Calculated properties

Calculations on the [01-1]-oriented step edge, as found on vicinal surfaces inclined toward (111), on the (211) face of cubic Mo in Im-3m (unreconstructed, one layer high, from the vicinal (533) surface with terraces 14.4 Å wide, mean over the Mo atoms with 12 neighbours within 3.25 Å) with PBEsol yield an outward displacement from the bulk site (normal to the vicinal surface) of 0.03 Å, a mean change in its bond lengths from the bulk of -1.1 % and a centre of its occupied d states (relative to the Fermi level) of -2.62 eV.
With r2SCAN, we obtain for the (103) surface of MoSi2 in I4/mmm (C11b structure, 16.2 Å slab, relaxed in the 1×1 cell, cut between atomic planes 2.00 Å apart, with Mo and Si outermost on both sides, for the Si atom 0.09 Å below the outermost atom) (remark: r2SCAN probably overstates the clean faces' magnetism) an outward displacement from the bulk site of -0.08 Å, a lateral displacement from the bulk site of 0.09 Å, a Bader charge of -0.06 e and a shortest Si-Mo distance of 2.525 Å.
With PBEsol, we obtain for the open [11-2] step on the (111) surface of CoSi2 (fluorite structure, unreconstructed, terrace ending in a whole Si-Co-Si layer, one layer high, from the vicinal (132) surface with terraces 7.5 Å wide, third lowest-energy edge termination in PBEsol at midway chemical potentials, whose least coordinated atom is Co with 4 neighbours, with 1 fewer Si atom per period than the crystal and its terraces would have, mean over the Co atoms with 7 neighbours within 2.76 Å) an outward displacement from the bulk site (normal to the vicinal surface) of 0.05 Å, a mean change in its bond lengths from the bulk of -0.2 % and a centre of its occupied d states (relative to the Fermi level) of -2.19 eV.
With PBEsol, we obtain for the step along [011] on the Al-terminated (100) surface of cubic NiAl in Pm-3m (unreconstructed, one layer high, from the vicinal (6 -1 1) surface with terraces 12.2 Å wide, lowest-energy edge termination in PBEsol at midway chemical potentials, whose least coordinated atom is Al with 7 neighbours, with 1 fewer Al atom per period than the crystal and its terraces would have, for the Ni atom with 12 neighbours within 2.98 Å) an outward displacement from the bulk site (normal to the vicinal surface) of 0.02 Å, a mean change in its bond lengths from the bulk of -0.7 % and a centre of its occupied d states (relative to the Fermi level) of -2.31 eV.
Calculations on the (211) cubic RuAl surface in Pm-3m (15.8 Å slab, relaxed in the 1×1 cell, cut between atomic planes 1.22 Å apart, with Ru and Al outermost on both sides, for the outermost Al atom) with r2SCAN (remark: r2SCAN probably overstates the clean faces' magnetism) yield an outward displacement from the bulk site of -0.09 Å, a lateral displacement from the bulk site of 0.09 Å, a Bader charge of 1.51 e, a shortest Al-Ru distance of 2.478 Å and an atomic magnetic moment of 0.01 μB.
With PBEsol, we obtain for the close-packed A-step edge (square microfacet) on the (111) face of NiSi2 (fluorite structure, unreconstructed, terrace ending in a whole Si-Ni-Si layer, one layer high, from the vicinal (112) surface with terraces 8.8 Å wide, lowest-energy edge termination in PBEsol at midway chemical potentials, whose least coordinated atom is Si with 5 neighbours, stoichiometric, for the Ni atom with 5 neighbours within 2.80 Å) an outward displacement from the bulk site (normal to the vicinal surface) of -0.17 Å, a mean change in its bond lengths from the bulk of -2.9 % and a centre of its occupied d states (relative to the Fermi level) of -2.51 eV.